DFT results

Within v2-sregTM, monoclinic Pb2 S2 Se1 Sn2 Te1 (Pm, monoclinic) is found to have a conduction-band effective mass of 0.28 m_0.